First-principles data

Q: What does ωB97X-D3(BJ) give for gaseous CFCl2I⁻ (doublet, anion of: dichlorofluoroiodomethane)?
A: The zero-point energy is 0.232 eV, the lowest harmonic wavenumber is 70 cm-1 and the highest harmonic wavenumber is 1057 cm-1.

Q: What does ωB97X-D3(BJ) give for gaseous IrO2F⁺ (doublet, cation of: fluorodioxoiridium)?
A: The zero-point energy is 0.209 eV.

Q: What does ωB97X-D3(BJ) give for gaseous CuCl(C2Me2)⁺ (doublet, cation of: (2-butyne)chlorocopper)?
A: The zero-point energy is 2.373 eV.

Task: estimate the ωB97X-D3(BJ) result for gaseous Ir(NH2)2 (name: diamidoiridium).
Answer: zero-point energy 1.436 eV, lowest harmonic wavenumber 63 cm-1 and highest harmonic wavenumber 3618 cm-1

Q: What does ωB97X-D3(BJ) give for gaseous BMeI (name: iodo(methyl)boron)?
A: The zero-point energy is 1.052 eV, the lowest harmonic wavenumber is 65 cm-1 and the highest harmonic wavenumber is 3145 cm-1.

Q: What does ωB97X-D3(BJ) give for gaseous SH(NMe2)⁺ (doublet, cation of: (dimethylamido)hydridosulfur)?
A: The zero-point energy is 2.513 eV.

Q: What does ωB97X-D3(BJ) give for gaseous BH3(py)⁻ (doublet, anion of: trihydrido(pyridine)boron)?
A: The zero-point energy is 3.180 eV.

Task: estimate the ωB97X-D3(BJ) result for gaseous CF2⁺ (doublet, cation of: difluorocarbene).
Answer: zero-point energy 0.231 eV

Q: What does ωB97X-D3(BJ) give for gaseous NiO⁻ (quartet, anion of: nickel monoxide) (remark: a ground state's spin is unsure)?
A: The zero-point energy is 0.052 eV and the harmonic wavenumber is 842 cm-1.

Q: What does ωB97X-D3(BJ) give for gaseous RuOF4⁻ (doublet, anion of: tetrafluorooxoruthenium) (remark: a ground state's spin is unsure)?
A: The zero-point energy is 0.319 eV, the lowest harmonic wavenumber is 141 cm-1 and the highest harmonic wavenumber is 1088 cm-1.

Q: What does ωB97X-D3(BJ) give for gaseous GaF2(OH)⁺ (doublet, cation of: difluoro(hydroxo)gallium)?
A: The zero-point energy is 0.424 eV, the lowest harmonic wavenumber is 116 cm-1 and the highest harmonic wavenumber is 3591 cm-1.

Task: estimate the ωB97X-D3(BJ) result for gaseous HfMe(OMe) (name: methoxo(methyl)hafnium).
Answer: zero-point energy 2.028 eV

Task: estimate the ωB97X-D3(BJ) result for gaseous MnO2F (name: fluorodioxomanganese) (remark: a ground state's spin is unsure).
Answer: zero-point energy 0.228 eV

Q: What does ωB97X-D3(BJ) give for gaseous MoCl(NH2)⁺ (quartet, cation of: amidochloromolybdenum)?
A: The zero-point energy is 0.716 eV, the lowest harmonic wavenumber is 116 cm-1 and the highest harmonic wavenumber is 3565 cm-1.

Q: What does ωB97X-D3(BJ) give for gaseous InH2(NH3)⁻ (singlet, in loosely held pieces, anion of: amminedihydridoindium)?
A: The zero-point energy is 1.227 eV, the lowest harmonic wavenumber is 98 cm-1 and the highest harmonic wavenumber is 3605 cm-1.

Task: estimate the ωB97X-D3(BJ) result for gaseous InMe3(PMe3)⁺ (doublet, cation of: trimethyl(trimethylphosphine)indium).
Answer: zero-point energy 5.983 eV

Task: estimate the ωB97X-D3(BJ) result for gaseous ZrF(NMe2)⁻ (doublet, anion of: (dimethylamido)fluorozirconium).
Answer: zero-point energy 2.234 eV

Q: What does ωB97X-D3(BJ) give for gaseous SeO⁺ (doublet, cation of: selenium monoxide)?
A: The zero-point energy is 0.072 eV and the harmonic wavenumber is 1163 cm-1.

Task: estimate the ωB97X-D3(BJ) result for gaseous WHCl5⁺ (doublet, rearranged, cation of: pentachlorohydridotungsten).
Answer: zero-point energy 0.403 eV, lowest harmonic wavenumber 53 cm-1 and highest harmonic wavenumber 2938 cm-1

Q: What does ωB97X-D3(BJ) give for gaseous Ir(NMe2)2⁺ (triplet, cation of: bis(dimethylamido)iridium) (remark: a ground state's spin is unsure)?
A: The zero-point energy is 4.498 eV.

Q: What does ωB97X-D3(BJ) give for gaseous RuCl(NH2)⁺ (quartet, cation of: amidochlororuthenium)?
A: The zero-point energy is 0.735 eV, the lowest harmonic wavenumber is 125 cm-1 and the highest harmonic wavenumber is 3574 cm-1.

Q: What does ωB97X-D3(BJ) give for gaseous BCl2(StBu)⁺ (doublet, cation of: (tert-butanethiolato)dichloroborane)?
A: The zero-point energy is 3.548 eV.

Task: estimate the ωB97X-D3(BJ) result for gaseous Hf(SH)4⁺ (doublet, cation of: tetrakis(sulfanyl)hafnium).
Answer: zero-point energy 0.972 eV

Task: estimate the ωB97X-D3(BJ) result for gaseous InH3 (name: indium trihydride).
Answer: zero-point energy 0.462 eV

Task: estimate the ωB97X-D3(BJ) result for gaseous GeH2MeCl⁺ (doublet, cation of: chloro(methyl)germane).
Answer: zero-point energy 1.396 eV, lowest harmonic wavenumber 118 cm-1 and highest harmonic wavenumber 3260 cm-1

Q: What does ωB97X-D3(BJ) give for gaseous Hf(OEt)2 (name: diethoxohafnium)?
A: The zero-point energy is 3.831 eV.

Q: What does ωB97X-D3(BJ) give for gaseous AlMe2(OAc) (name: (acetato)dimethylaluminium)?
A: The zero-point energy is 3.377 eV.

Q: What does ωB97X-D3(BJ) give for gaseous InEt⁻ (doublet, anion of: ethylindium) (remark: more diffuse functions might bind the anion more)?
A: The zero-point energy is 1.696 eV, the lowest harmonic wavenumber is 164 cm-1 and the highest harmonic wavenumber is 3081 cm-1.

Q: What does ωB97X-D3(BJ) give for gaseous Ga(OiPr)2⁻ (singlet, anion of: diisopropoxogallium)?
A: The zero-point energy is 5.295 eV.

Task: estimate the ωB97X-D3(BJ) result for gaseous 4-NCC6H4NH2 (name: 4-aminobenzonitrile).
Answer: zero-point energy 3.185 eV

Task: estimate the ωB97X-D3(BJ) result for gaseous RuCpH (name: (cyclopentadienyl)hydridoruthenium).
Answer: zero-point energy 2.478 eV

Task: estimate the ωB97X-D3(BJ) result for gaseous VF5 (name: vanadium pentafluoride).
Answer: zero-point energy 0.351 eV, lowest harmonic wavenumber 103 cm-1 and highest harmonic wavenumber 834 cm-1